First-principles data

Ruddlesden-Popper phase Ca₃Ti₂O₇, stress-free by LDA (remark: not checked against measurements) => energy relative to 2 perovskite CaTiO3 + 1 rock-salt CaO 148.8 meV per formula unit
B3 AlP, point defect Co(Al), charge -1, 3 unpaired electrons, no free-carrier scattering, 1e20 defects/cm³ by r2SCAN + T-matrix and Boltzmann transport (remark: this method missed its lab check on dopants that give free carriers; the defect's scattering is probably a little low; leaves out scattering by the defect's spin or reorientation) => mean phonon-defect scattering rate τ⁻¹ at 1 THz from the force-constant perturbation V_K alone 0.018 ns⁻¹, mean phonon-defect scattering rate τ⁻¹ at 1.5 THz from the force-constant perturbation V_K alone 0.099 ns⁻¹, mean phonon-defect scattering rate τ⁻¹ at 2 THz from the force-constant perturbation V_K alone 0.33 ns⁻¹, mean phonon-defect scattering rate τ⁻¹ at 3 THz from the force-constant perturbation V_K alone 1.8 ns⁻¹, mean phonon-defect scattering rate τ⁻¹ at 4 THz from the force-constant perturbation V_K alone 6.8 ns⁻¹, mean phonon-defect scattering rate τ⁻¹ at 6 THz from the force-constant perturbation V_K alone 15 ns⁻¹